Compound & Space group & System & Functional & Remark & Result \\
\hline
Cs1 Te1 Tl1 & P3m1, No. 156 & - & DFT-r2SCAN & - & atomic volume 46 Å^3/atom \\
ordered Cd$_{0.375}$Hg$_{0.125}$Mg$_{0.5}$S$_{0.25}$Se$_{0.75}$ & Cm, No. 8 & - & DFT-PBEsol & - & electron band mass 0.11 mₑ \\
alpha-uranium disilicide & - & (100)-oriented surface, 3.8 Å thin film & DFT-r2SCAN & - & N(E) within ~0.2 eV of E$_F$ 2.093 states/eV per atom \\
Al1 Fe1 Mn1 Mo1 & F$\bar{4}$3m, No. 216 & Cd incorporated on the Mn sublattice, 1-in-8 replacement & DFT-r2SCAN & - & N(E) within ~0.4 eV of E$_F$ 0.358 states/eV per atom \\
RuCuZn2 & C2/m & neutral Zn-on-Cu antisite, 36-atom cell, from the pure elements & DFT-HSE06 & doubtful: it includes the strain energy of another functional's geometry & formation energy E$_f$ 0.2 eV \\
Hf1 Te6 Ti1 Zr1 & P3m1, No. 156 & Bi incorporated on the Hf sublattice, 1-in-4 replacement & rVV10 & - & substitution energy E$_{sub}$ 2.7 eV \\
Br6 Ga2 Ra1 & R3, No. 146 & free-standing 2D crystal, 2 layers thick & mTASK & doubtful & ionization potential (IP) 7.2 eV \\
CmAs & Fm-3m & (001) surface, 5.8 Å film & HISS & - & E$_{vac}$ − E$_F$ 3.5 eV \\
Mo1 S6 W1 Zr1 & Cm, No. 8 & free-standing 2D crystal, layer count 1 & rVV10 & - & EA 5.9 eV \\
YAlO3 & - & (010) film, about 11 Å thick (on the ordered crystal's own axes) & DFT (LDA) & - & calculated band gap 3.6 eV \\
MnTi2O4 & I41/amd & neutral Mn vacancy, 28-atom cell, from the pure elements & AM05 & doubtful: it includes the strain energy of another functional's geometry & formation energy E$_f$ -0.9 eV \\
ordered Rb$_{0.5}$K$_{2.5}$As & P3m1, No. 156 & (11$\bar{2}$0)-oriented surface, 8.7 Å thin film & DFT-HSE06 & - & ionization potential (IP) 2.3 eV \\
Al2 Sc1 Si2 & P$\bar{3}$m1, No. 164 & - & r2SCAN+rVV10 & - & N(E) within ~0.2 eV of E$_F$ 0.343 states/eV per atom \\
GaAlSb2 & I-42d & (110) surface, 13.0 Å film & DFT (LDA) & - & ionization potential (IP) 4.8 eV \\
Au1 Mg1 Sb1 & F$\bar{4}$3m, No. 216 & (110)-oriented surface, 11.4 Å thin film & r2SCAN+D3(BJ) & - & E$_{vac}$ − E$_F$ 4.2 eV \\
PtTa2S2Se4 & - & sheet & DFT-PBEsol & doubtful & E$_{vac}$ − E$_F$ 5.2 eV \\